First-principles data

gas-phase conversion of Nb(CH3O)5 to Nb(CH3O)4Cl via protonolysis by HCl with release of CH3OH by PW6B95-D3(BJ)//ωB97X-D3(BJ) (remark: the same calculation in ωB97M-V missed its lab check on activation energies) -> ΔH‡(298 K) relative to separated reactants on the singlet surface -23.3 kJ mol⁻¹
amorphous InGaZnO4 with a low mass density of 5.24 g cm⁻³, In atom (bonded to 5 O; 2.56 Å from the defect) at an O vacancy with one H 3.9 Å away (charge -1; as H on metal; the missing O was bonded to 2 In and 1 Ga; the metals nearest to the vacant site are In at 1.6 Å, In at 2.0 Å, In at 2.9 Å, In at 3.5 Å and Ga at 3.5 Å) by r²SCAN (remark: not checked against measurements; a learned potential made the glass; metals trap two of the electrons, and in HSE06 such forms are almost never as stable as charge +1; without the cell's charged background, about 0.2 eV higher per unit of positive charge; with the core hole its sign may differ) -> In 1s XPS binding energy shift (initial-state approximation) referenced to the mean of all In sites in the defect-free film 0.47 eV, initial-state chemical shift of the In 1s XPS binding energy from the same atom's defect-free value 0.33 eV
In-Ga-O in the amorphous phase (In:Ga at. ratio 1:5), O atom (bonded to 1 In and 2 Ga; 3.63 Å from the defect) (the higher in coupling of 2 such) at an O vacancy (charge 0; the missing O was bonded to 3 Ga; nearest metals Ga at 1.4 Å, Ga at 1.6 Å, Ga at 2.8 Å, Ga at 3.2 Å and Ga at 3.4 Å) by r²SCAN (remark: such values missed their lab check; a learned potential made the glass) -> oxygen-17 quadrupolar coupling C_Q 5.27 MHz, asymmetry ηQ of the quadrupole coupling tensor 0.44
rutile MgF2, Bi_Mg by HSE -> emission linewidth at 300 K for hole capture by the 0 charge state 0.82 eV
outward diffusion of S at the Ru(0001) surface, 1.7 S atoms/nm², from its most stable site 2.15 to 4.3 Å deep to that on the surface by rev-vdW-DF2 (remark: not checked against measurements; metastable, as a structure with a displaced host atom lies lower; the saddle leads to a state with a displaced host atom; not the effective barrier, as the route passes a lower minimum that would trap the atom) -> saddle-point energy relative to the initial site, ZPE not included 0.09 eV
product-side complex in the gas-phase protolytic ligand exchange Nb(CH3O)5 + HCOOH → Nb(CH3O)4(HCOO) + CH3OH, singlet by ωB97X-D3(BJ) -> ΔS(298 K, 1 bar) relative to separated reactants -187.1 J/(mol K), overall charge on the first reactant's atoms by Hirshfeld (stockholder) partitioning 0.19 e
substitution of C3H3N2⁻ for H2O in aqueous [Ir(H2O)6]³⁺ to form [Ir(C3H4N2)(OH)(H2O)4]²⁺, ligand, in any protonation state: pyrazole by PBE0-D3(BJ)/SMD//B3LYP-D4 with 12 explicit outer waters (remark: the same calculation in ωB97M-V/SMD missed its lab check; the method's mean absolute error on like measurements is 3.3 log units; a structure keeps a stray imaginary mode) -> log stability constant (log₁₀ K) at 25 °C 21.6
Ga-Zn-O in the amorphous phase (Ga:Zn at. ratio 1:1), Zn atom (bonded to 4 O; 2.88 Å from the defect) at an O vacancy holding one H (charge +1; as H on metal; the missing O was bonded to 3 Ga; nearest metals Ga at 1.9 Å, Ga at 2.4 Å, Ga at 2.8 Å, Zn at 2.9 Å and Zn at 3.4 Å) by r²SCAN (remark: such values missed their lab check; a learned potential made the glass) -> C_Q(⁶⁷Zn) 13.4 MHz, asymmetry ηQ of the quadrupole coupling tensor 0.36
amorphous SiO2 on an amorphous InGaZnO4 substrate, added W atom (bonded to 6 O at 1.82 to 2.49 Å; 6.0 Å into the amorphous InGaZnO4 from the interface) at W on Ga's site with added H (charge +3; spin moment 1 μB; 6.8 Å into the amorphous InGaZnO4 from the interface) in a stack by HSE (remark: one small model of the interface; includes a wider rearrangement of the stack; an unsure alignment) -> ground-state W partial charge from intrinsic atomic orbitals 1.82 e
LaCl3(10-10) surface, reaction La(C2H5)* + 2 Cl* → La vacancy + LaCl2(C2H5)(g) at a top La atom (originally bonded to 8 Cl), 1.96 nm² cell by rev-vdW-DF2//r²SCAN+rVV10 (remark: not checked against measurements) -> E_des of the etch product 4.27 eV
amorphous mixed oxide of indium, gallium and zinc in the atomic proportions 2:3:1, In atom (with a share of the trapped electrons; neighbours O at 2.13, 2.13, 2.18 and 2.54 Å; nearest metal Ga at 2.62 Å; 1.84 Å from the defect) at an O vacancy holding one H (charge -1; as H on metal; the missing O was bonded to 1 In and 2 Ga; nearest metals Ga at 1.7 Å, In at 1.8 Å, Ga at 2.1 Å, Ga at 3.0 Å and Ga at 3.5 Å) by r²SCAN (remark: a learned potential made the glass; the structure isn't a minimum in HSE06; metals trap two of the electrons, and in HSE06 such forms are almost never as stable as charge +1; includes a lasting rearrangement of the glass) -> ns(defect) − ns(no defect) within the same atom's sphere 0.15
amorphous mixed oxide of indium, gallium and zinc in the atomic proportions 2:1:1, Zn atom (bonded to 4 O at 1.93 to 2.02 Å), defect-free, quenched sample 8 by LAK on r²SCAN geometries (remark: such values missed their lab check; a learned potential made the glass) -> C_Q(⁶⁷Zn) 18.3 MHz